Calculated properties

* yttrium oxytelluride (Y₂O₂Te) (space group #139): HSE computed band gap 1.67 eV